First-principles data

α-cristobalite SiO2(101) with 4.9 single silanols per nm², O atom (in H3OSi; bonded to H and Si; accepting an H bond from O, donating an H bond to O) of the adsorbed product of the step O-SiH2I* + H2O → O-SiH2(OH)* + HI (earlier: SiH2I2 binds at O-H and loses I as HI), coverage 0.61 per nm² by HSE06 ΔSCF on r2SCAN+rVV10 geometries (remark: not checked against measurements; the product may have lower forms) → O 1s BE shift from O with 2 bonded H neighbors in H$_2$O vapor -1.51 eV
Mn at the fcc Cu Σ7 (321)[$\bar{1}$11] symmetric tilt GB, solute on the Cu site 1.8 Å away from the interface plane, boundary area of 0.96 nm² per solute atom by r2SCAN (remark: this method missed its lab check) → dopant or impurity segregation energy, bulk Cu substitutional site as zero (negative if trapped) -0.20 eV